Computed values

compound; system; functional; remark; result
isolated neutral Mg–Ir atom pair; lowest electronic state found, head-on collision, by centre-of-mass energy; scalar-relativistic ωB97M-V; not checked against measurements; "distance of closest approach at 300 eV 0.778 Å; distance of closest approach at 1000 eV 0.549 Å; distance of closest approach at 3000 eV 0.380 Å"
an isolated pair of neutral Te and Cs atoms; lowest electronic state found, head-on collision, by centre-of-mass energy; scalar-relativistic Hartree-Fock; not checked against measurements; "distance of closest approach at 1000 eV 0.755 Å; distance of closest approach at 3000 eV 0.539 Å"
an isolated pair of neutral Sn and Xe atoms; lowest electronic state found, head-on collision, by centre-of-mass energy; scalar-relativistic r2SCAN; not checked against measurements; "distance of closest approach at 1000 eV 0.743 Å; distance of closest approach at 3000 eV 0.533 Å"
isolated neutral C–Pd atom pair; lowest electronic state found, head-on collision, by centre-of-mass energy; scalar-relativistic LDA; not checked against measurements; "distance of closest approach at 1 eV 1.271 Å; distance of closest approach at 3 eV 1.230 Å; distance of closest approach at 10 eV 1.131 Å; distance of closest approach at 30 eV 0.986 Å; distance of closest approach at 100 eV 0.794 Å; distance of closest approach at 300 eV 0.612 Å"
isolated neutral W–Ir atom pair; lowest electronic state found, head-on collision, by centre-of-mass energy; scalar-relativistic r2SCAN; "not checked against measurements; lacks spin-orbit coupling, which matters here"; "distance of closest approach at 1 eV 1.717 Å; distance of closest approach at 3 eV 1.675 Å; distance of closest approach at 10 eV 1.574 Å; distance of closest approach at 30 eV 1.421 Å; distance of closest approach at 100 eV 1.205 Å"
isolated neutral F–As atom pair; lowest electronic state found, head-on collision, by centre-of-mass energy; scalar-relativistic CCSD(T); not checked against measurements; "distance of closest approach at 1 eV 1.334 Å; distance of closest approach at 3 eV 1.288 Å; distance of closest approach at 10 eV 1.183 Å; distance of closest approach at 30 eV 1.036 Å; distance of closest approach at 100 eV 0.837 Å; distance of closest approach at 300 eV 0.627 Å"
isolated neutral Ar–Sb atom pair; lowest electronic state found, head-on collision, by centre-of-mass energy; scalar-relativistic Hartree-Fock; not checked against measurements; "distance of closest approach at 1000 eV 0.597 Å; distance of closest approach at 3000 eV 0.4018 Å"
isolated neutral Ca–Pt atom pair; lowest electronic state found, head-on collision, by centre-of-mass energy; scalar-relativistic LDA; not checked against measurements; "distance of closest approach at 300 eV 0.849 Å; distance of closest approach at 1000 eV 0.626 Å; distance of closest approach at 3000 eV 0.444 Å"
isolated neutral F–Mo atom pair; lowest electronic state found, head-on collision, by centre-of-mass energy; scalar-relativistic MP2; not checked against measurements; "distance of closest approach at 1 eV 1.431 Å; distance of closest approach at 3 eV 1.381 Å; distance of closest approach at 10 eV 1.253 Å; distance of closest approach at 30 eV 1.077 Å; distance of closest approach at 100 eV 0.850 Å; distance of closest approach at 300 eV 0.658 Å"
isolated neutral Mn–Nb atom pair; lowest electronic state found, head-on collision, by centre-of-mass energy; scalar-relativistic ωB97M-V; not checked against measurements; "distance of closest approach at 1000 eV 0.590 Å; distance of closest approach at 3000 eV 0.4089 Å"
isolated neutral Se–Xe atom pair; lowest electronic state found, head-on collision, by centre-of-mass energy; scalar-relativistic r2SCAN; not checked against measurements; "distance of closest approach at 1 eV 2.341 Å; distance of closest approach at 3 eV 2.067 Å; distance of closest approach at 10 eV 1.792 Å; distance of closest approach at 30 eV 1.525 Å; distance of closest approach at 100 eV 1.210 Å; distance of closest approach at 300 eV 0.933 Å"
isolated neutral Rb–Au atom pair; lowest electronic state found, head-on collision, by centre-of-mass energy; scalar-relativistic r2SCAN; not checked against measurements; "distance of closest approach at 1000 eV 0.713 Å; distance of closest approach at 3000 eV 0.520 Å"
isolated neutral Fe–In atom pair; lowest electronic state found, head-on collision, by centre-of-mass energy; scalar-relativistic r2SCAN; not checked against measurements; "distance of closest approach at 1000 eV 0.611 Å; distance of closest approach at 3000 eV 0.4363 Å"
isolated neutral F–Rb atom pair; lowest electronic state found, head-on collision, by centre-of-mass energy; scalar-relativistic PBE0; not checked against measurements; "distance of closest approach at 1 eV 1.551 Å; distance of closest approach at 3 eV 1.483 Å; distance of closest approach at 10 eV 1.323 Å; distance of closest approach at 30 eV 1.103 Å; distance of closest approach at 100 eV 0.863 Å; distance of closest approach at 300 eV 0.658 Å"
isolated neutral S–Rh atom pair; lowest electronic state found, head-on collision, by centre-of-mass energy; scalar-relativistic MP2; not checked against measurements; "distance of closest approach at 1 eV 1.566 Å; distance of closest approach at 3 eV 1.515 Å; distance of closest approach at 10 eV 1.396 Å; distance of closest approach at 30 eV 1.224 Å; distance of closest approach at 100 eV 0.998 Å; distance of closest approach at 300 eV 0.786 Å"
isolated neutral Br–Cs atom pair; lowest electronic state found, head-on collision, by centre-of-mass energy; scalar-relativistic MP2; not checked against measurements; "distance of closest approach at 1 eV 2.170 Å; distance of closest approach at 3 eV 2.077 Å; distance of closest approach at 10 eV 1.868 Å; distance of closest approach at 30 eV 1.582 Å; distance of closest approach at 100 eV 1.245 Å; distance of closest approach at 300 eV 0.950 Å"
isolated neutral Br–Cd atom pair; lowest electronic state found, head-on collision, by centre-of-mass energy; scalar-relativistic ωB97M-V; not checked against measurements; "distance of closest approach at 1000 eV 0.662 Å; distance of closest approach at 3000 eV 0.4695 Å"
isolated neutral C–W atom pair; lowest electronic state found, head-on collision, by centre-of-mass energy; scalar-relativistic Hartree-Fock; "not checked against measurements; lacks spin-orbit coupling, which matters here"; "distance of closest approach at 1 eV 1.483 Å; distance of closest approach at 3 eV 1.392 Å; distance of closest approach at 10 eV 1.242 Å; distance of closest approach at 30 eV 1.064 Å; distance of closest approach at 100 eV 0.843 Å"
an isolated pair of neutral Sc and Ba atoms; lowest electronic state found, head-on collision, by centre-of-mass energy; scalar-relativistic r2SCAN; not checked against measurements; "distance of closest approach at 1 eV 2.212 Å; distance of closest approach at 3 eV 2.022 Å; distance of closest approach at 10 eV 1.755 Å; distance of closest approach at 30 eV 1.474 Å; distance of closest approach at 100 eV 1.149 Å; distance of closest approach at 300 eV 0.873 Å"
isolated neutral K–Pt atom pair; lowest electronic state found, head-on collision, by centre-of-mass energy; scalar-relativistic ωB97M-V; "not checked against measurements; lacks spin-orbit coupling, which matters here"; "distance of closest approach at 1 eV 1.865 Å; distance of closest approach at 3 eV 1.750 Å; distance of closest approach at 10 eV 1.559 Å; distance of closest approach at 30 eV 1.343 Å; distance of closest approach at 100 eV 1.081 Å"
isolated neutral Sr–La atom pair; lowest electronic state found, head-on collision, by centre-of-mass energy; scalar-relativistic LDA; not checked against measurements; "distance of closest approach at 1 eV 2.319 Å; distance of closest approach at 3 eV 2.131 Å; distance of closest approach at 10 eV 1.862 Å; distance of closest approach at 30 eV 1.580 Å; distance of closest approach at 100 eV 1.254 Å; distance of closest approach at 300 eV 0.965 Å"
isolated neutral Ni–Ta atom pair; lowest electronic state found, head-on collision, by centre-of-mass energy; scalar-relativistic ωB97M-V; "not checked against measurements; lacks spin-orbit coupling, which matters here"; "distance of closest approach at 1 eV 1.744 Å; distance of closest approach at 3 eV 1.644 Å; distance of closest approach at 10 eV 1.472 Å; distance of closest approach at 30 eV 1.282 Å; distance of closest approach at 100 eV 1.055 Å"
isolated neutral In–Pt atom pair; lowest electronic state found, head-on collision, by centre-of-mass energy; scalar-relativistic CCSD(T); "not checked against measurements; lacks spin-orbit coupling, which matters here"; "distance of closest approach at 1 eV 1.927 Å; distance of closest approach at 3 eV 1.860 Å; distance of closest approach at 10 eV 1.713 Å; distance of closest approach at 30 eV 1.517 Å; distance of closest approach at 100 eV 1.256 Å; distance of closest approach at 300 eV 1.004 Å"
isolated neutral K–Nb atom pair; lowest electronic state found, head-on collision, by centre-of-mass energy; scalar-relativistic Hartree-Fock; not checked against measurements; distance of closest approach at 3000 eV 0.3844 Å
isolated neutral Cu–Pd atom pair; lowest electronic state found, head-on collision, by centre-of-mass energy; scalar-relativistic ωB97M-V; not checked against measurements; "distance of closest approach at 1000 eV 0.611 Å; distance of closest approach at 3000 eV 0.4402 Å"
isolated neutral Ar–Os atom pair; lowest electronic state found, head-on collision, by centre-of-mass energy; scalar-relativistic r2SCAN; not checked against measurements; "distance of closest approach at 300 eV 0.840 Å; distance of closest approach at 1000 eV 0.605 Å; distance of closest approach at 3000 eV 0.4278 Å"
isolated neutral Cs–Au atom pair; lowest electronic state found, head-on collision, by centre-of-mass energy; scalar-relativistic LDA; not checked against measurements; "distance of closest approach at 1 eV 2.048 Å; distance of closest approach at 3 eV 1.957 Å; distance of closest approach at 10 eV 1.775 Å; distance of closest approach at 30 eV 1.551 Å; distance of closest approach at 100 eV 1.278 Å; distance of closest approach at 300 eV 1.034 Å"
isolated neutral N–Cs atom pair; lowest electronic state found, head-on collision, by centre-of-mass energy; scalar-relativistic CCSD(T); not checked against measurements; "distance of closest approach at 1000 eV 0.4607 Å; distance of closest approach at 3000 eV 0.2954 Å"
an isolated pair of neutral H and Kr atoms; lowest electronic state found, head-on collision, by centre-of-mass energy; scalar-relativistic Hartree-Fock; not checked against measurements; "distance of closest approach at 1000 eV 0.1728 Å; distance of closest approach at 3000 eV 0.0903 Å"
isolated neutral Ti–La atom pair; lowest electronic state found, head-on collision, by centre-of-mass energy; scalar-relativistic PBE0; not checked against measurements; "distance of closest approach at 1000 eV 0.610 Å; distance of closest approach at 3000 eV 0.4336 Å"
isolated neutral Na–Fe atom pair; lowest electronic state found, head-on collision, by centre-of-mass energy; scalar-relativistic Hartree-Fock; not checked against measurements; "distance of closest approach at 1000 eV 0.4156 Å; distance of closest approach at 3000 eV 0.2697 Å"
an isolated pair of neutral Ga and Ta atoms; lowest electronic state found, head-on collision, by centre-of-mass energy; scalar-relativistic Hartree-Fock; "not checked against measurements; lacks spin-orbit coupling, which matters here"; "distance of closest approach at 1 eV 2.095 Å; distance of closest approach at 3 eV 1.943 Å; distance of closest approach at 10 eV 1.693 Å; distance of closest approach at 30 eV 1.413 Å; distance of closest approach at 100 eV 1.122 Å"